Simulation summary

We ran r²SCAN+rVV10 with HSE06 band edges on the rhombohedral Sr2NI(0001)/zircon-type ZrSiO4(100) interface and found that its valence offset (film less substrate) is 2.87 eV and its conduction offset (film less substrate) is -0.816 eV.

When the rhombohedral CdCN2(01-12)/hexagonal MoSe2(0001) interface is calculated with r²SCAN+rVV10 with HSE06 band edges, the valence offset (film less substrate) is -0.0298 eV and the conduction offset (film less substrate) is 2.17 eV.

When the tetragonal TeO2(100)/rhombohedral ScBO3(10-14) interface is calculated with r²SCAN+rVV10 with HSE06 band edges, the valence offset (film less substrate) is 1.09 eV and the conduction offset (film less substrate) is -1.10 eV.

When the cubic AlP(110)/tetragonal SnO2(110) interface is calculated with r²SCAN+rVV10 with HSE06 band edges, the valence offset (film less substrate) is 1.91 eV and the conduction offset (film less substrate) is 1.32 eV.

We ran r²SCAN+rVV10 with HSE06 band edges on the rhombohedral KYS2(10-14)/tetragonal BaTiO3(110) interface, lattice match 2 and found that its valence offset (film less substrate) is 2.12 eV and its conduction offset (film less substrate) is 2.09 eV.

We ran r²SCAN+rVV10 with HSE06 band edges on the hexagonal BaNiO3(10-10)/tetragonal Ba2ZrO4(110) interface, lattice match 2 and found that its valence offset (film less substrate) is -0.165 eV and its conduction offset (film less substrate) is -1.58 eV.

We ran r²SCAN+rVV10 with HSE06 band edges on P-6m2 InSe(0001) on F-43m BN(110) and found that its valence offset (film less substrate) is 2.10 eV and its conduction offset (film less substrate) is -2.59 eV.

When P21/c HfO2(10-1) on P4/mmm K2PtCl4(111) is calculated with r²SCAN+rVV10 with HSE06 band edges, the valence offset (film less substrate) is -0.203 eV and the conduction offset (film less substrate) is 2.39 eV.

When the trigonal TiS2(0001)/tetragonal TlInSe2(110) interface is calculated with r²SCAN+rVV10 with HSE06 band edges, the valence offset (film less substrate) is -0.293 eV and the conduction offset (film less substrate) is -0.627 eV.

We ran r²SCAN+rVV10 with HSE06 band edges on the orthorhombic YF3(111)/orthorhombic KO(110) interface and found that its valence offset (film less substrate) is -5.51 eV and its conduction offset (film less substrate) is 0.563 eV.

We ran r²SCAN+rVV10 with HSE06 band edges on I-42d CuAlS2(101) on R-3m BaSiF6(11-20) and found that its valence offset (film less substrate) is 5.55 eV and its conduction offset (film less substrate) is -1.63 eV.

When the cubic Rb2TeCl6(100)/scheelite-type HfGeO4(001) interface is calculated with r²SCAN+rVV10 with HSE06 band edges, the valence offset (film less substrate) is 1.91 eV and the conduction offset (film less substrate) is -1.26 eV.

We ran r²SCAN+rVV10 with HSE06 band edges on the zircon-type CaCrO4(100)/chalcopyrite CuAlTe2(103) interface and found that its valence offset (film less substrate) is -2.83 eV and its conduction offset (film less substrate) is -1.39 eV.

When the cubic GaN(110)/monoclinic MgWO4(010) interface is calculated with r²SCAN+rVV10 with HSE06 band edges, the valence offset (film less substrate) is 1.90 eV and the conduction offset (film less substrate) is 0.0924 eV.

When P21/m In6S7(001) on R-3m Bi2Te3(0001) is calculated with r²SCAN+rVV10 with HSE06 band edges, the valence offset (film less substrate) is -0.0726 eV and the conduction offset (film less substrate) is 0.371 eV.

When the orthorhombic antiperovskite Ba3GeO(010)/orthorhombic CaTiO3(010) interface is calculated with r²SCAN+rVV10 with HSE06 band edges, the valence offset (film less substrate) is 3.67 eV and the conduction offset (film less substrate) is 0.324 eV.

We ran r²SCAN+rVV10 with HSE06 band edges on the tetragonal BiOF(001)/rhombohedral Al2O3(11-23) interface and found that its valence offset (film less substrate) is -0.487 eV and its conduction offset (film less substrate) is -4.48 eV.

When the tetragonal GeO2(100)/trigonal BaMg2P2(10-11) interface is calculated with r²SCAN+rVV10 with HSE06 band edges, the valence offset (film less substrate) is -3.53 eV and the conduction offset (film less substrate) is -1.54 eV.

We ran r²SCAN+rVV10 with HSE06 band edges on the cubic CuI(110)/tetragonal ZrO2(100) interface and found that its valence offset (film less substrate) is 2.51 eV and its conduction offset (film less substrate) is -0.627 eV.

When the rhombohedral CuGaO2(11-20)/hexagonal BeO(10-10) interface is calculated with r²SCAN+rVV10 with HSE06 band edges, the valence offset (film less substrate) is 3.13 eV and the conduction offset (film less substrate) is -4.03 eV.

We ran r²SCAN+rVV10 with HSE06 band edges on P63mc GaN(11-20) on Cmc21 Ge2ON2(110) and found that its valence offset (film less substrate) is 1.10 eV and its conduction offset (film less substrate) is -0.163 eV.

When the mullite-type Bi2Al4O9(001)/tetragonal Pb2ZrTiO6(110) [perovskite (100)] interface is calculated with r²SCAN+rVV10 with HSE06 band edges, the valence offset (film less substrate) is -0.0327 eV.

We ran r²SCAN+rVV10 with HSE06 band edges on the α-SnWO4(010)/monoclinic HfZrO4(102) [ferroelectric hafnia (210)] interface, lattice match 2 and found that its valence offset (film less substrate) is 1.72 eV and its conduction offset (film less substrate) is -2.22 eV.

We ran r²SCAN+rVV10 with HSE06 band edges on the hexagonal AgCoO2(10-10)/tetragonal BaTiO3(110) interface and found that its valence offset (film less substrate) is 1.28 eV and its conduction offset (film less substrate) is 0.787 eV.